r²SCAN run on Hf2N2S (space group P-3m1, No. 164) finished: SOC-corrected cohesive energy = 6.89 eV atom⁻¹
r2SCAN shifted to the HSE06 gap run on Rb3Au2I (rubidium gold iodide) (space group I4/mmm, No. 139) finished: threshold energy for direct absorption of 1 per micrometer = 3.27 eV, theoretical E_onset − Eg = 0.06 eV, threshold energy for direct absorption of 10 per micrometer = 3.31 eV, direct optical absorption coefficient α at λ = 589 nm = 0.00 per μm, ideal PCE at 0.5 μm absorber thickness (direct transitions only) = 2.4 %
HSE06 run on CuTa2O6 (copper tantalum oxide) (space group Imm2, No. 44) finished: theoretical minimum direct band gap = 3.54 eV, bandgap calculated with spin–orbit coupling (SOC) = 3.52 eV; vs experimental value: CuTa2O6 (phase not stated): band gap = 2.4 eV
r²SCAN run on Ba2NiSn6 intermetallic (space group P-3m1, No. 164) finished: ħω_p = 3.39 eV, √⟨v_F²⟩ = 5.84 ×10⁵ m/s, product of electrical resistivity ρ and carrier mean free path λ = 27.3 ×10⁻¹⁶ Ω m², minimum plasma energy ħω_p = 3.29 eV, ωp,max = 3.58 eV, resistivity scaling figure of merit ρλ for the best axis = 25.7 ×10⁻¹⁶ Ω m²
r²SCAN run on AgAuSe (silver gold selenide) (space group Cmcm, No. 63) finished: volume = 24 Å^3/atom
r²SCAN run on Y4Ir4Ga intermetallic (space group C2/m, No. 12) finished: Vzz(Ga) = 13.8 ×10²¹ V/m², asymmetry parameter η of the Ga EFG tensor = 0.43, size of the Ga NMR quadrupolar coupling CQ = 57.2 MHz, highest pure quadrupole resonance frequency of gallium = 29.5 MHz
r²SCAN run on Ba3Tb2IrO9 (barium terbium iridium oxide) (space group P-3m1, No. 164) (remark: 4f levels left out) finished: ΔE_hull = 0.0 meV atom⁻¹, crystal density = 7.57 g cm⁻³, total magnetic moment without the 4f contribution = 0.00 μB per formula unit, spin-orbit-corrected formation energy per atom = -2.794 eV atom⁻¹
r2SCAN+rVV10 run on Sr2CdBiAs (space group Cmc21) finished: Vzz(Cd) = 7.13 ×10²¹ V/m², asymmetry parameter η of the Cd EFG tensor = 0.20, Vzz(Bi) = -39.5 ×10²¹ V/m², asymmetry parameter η of the Bi EFG tensor = 0.05, size of the Bi NMR quadrupolar coupling CQ = 404 MHz, highest pure quadrupole resonance frequency of bismuth = 67.2 MHz
r²SCAN run on ZrW2Fe9 intermetallic (space group R-3m, No. 166) finished: electronic density of states N(EF) with SO coupling = 0.61 per eV per atom, SOC-corrected cohesive energy = 5.11 eV atom⁻¹
r²SCAN run on NiAs-type NiBi (space group P6_3/mmc, No. 194) finished: reflectivity at 450 nm = 55 %, reflectivity at 550 nm = 52 %, reflectivity at 633 nm = 60 %, reflectivity at 650 nm = 62 %
r2SCAN+rVV10 run on FrK5I6 (francium potassium iodide) (space group C2/m, No. 12) finished: energy separation ΔE to the next valence band = 0.00 eV
r²SCAN run on Y2Cu3AuGa4 (space group P-4m2) finished: 4s orbital population per Ga atom (occupied states) = 1.2, EF-referenced center of mass of the occupied Ga 4s partial DOS = -6.76 eV, 4p orbital population per Ga atom (occupied states) = 2.5, EF-referenced center of mass of the occupied Ga 4p partial DOS = -2.97 eV
r²SCAN run on SrZnGa2Ge (strontium zinc gallium germanide) (space group Imm2, No. 44) finished: ε2^inter(3 eV) = 19, ε2^inter(5 eV) = 6.2
r²SCAN run on La6Zn5 intermetallic (space group Immm, No. 71) finished: nearest-neighbour bond length d(La–Zn) = 3.18 angstrom
r²SCAN run on Ca4PdGe (calcium palladium germanide) (space group C2/c, No. 15) finished: spectral width of the indefinite-permittivity range = 0.00 eV, mean imaginary dielectric constant ε₂ due to interband transitions at wavelengths of 800 to 2500 nm = 23
r²SCAN run on Ti2PtGa3 intermetallic (space group P6_3/mmc, No. 194) finished: Ga–Ga nearest-neighbor distance = 2.47 angstrom, nearest-neighbour bond length d(Pt–Ga) = 2.55 angstrom, Ti–Ti nearest-neighbor distance = 2.92 angstrom